DFT results

Within r²SCAN, Ba3Pt7Ag2 (R-3m) is found to have an imaginary dielectric function ε$_2$ (interband only) at 3 eV of 11 and an imaginary dielectric function ε$_2$ (interband only) at 5 eV of 6.1.
Within r²SCAN, Ba$_2$MgIn$_2$ (C2/m) is found to have an ε$_1$ at 633 nm of 1.4 and an imaginary part of the dielectric function at 633 nm of 16.
Li$_4$CuI$_5$ (R3m) was studied in r2SCAN+rVV10 shifted to the HSE06 gap, where its photon energy at which the direct absorption coefficient reaches 1 μm⁻¹ equals 3.50 eV, its calculated absorption onset energy minus bandgap equals 0.01 eV, its photon energy at which the direct absorption coefficient reaches 10 μm⁻¹ equals 5.08 eV, its absorption coefficient at 589 nm from direct transitions equals 0.00 per μm and its ideal solar cell efficiency for a 0.5 μm thick absorber with direct absorption only equals 1.2 %.
Sc$_2$CuGa$_3$ (P3m1) was studied in r²SCAN, where its shear modulus equals 69.6 GPa, its elastic modulus (E) equals 168 GPa, its Poisson coefficient equals 0.20, its volumetric mass density equals 5.84 g cm⁻³, its bulk modulus B equals 92.9 GPa and its Ranganathan–Ostoja-Starzewski anisotropy index equals 0.13.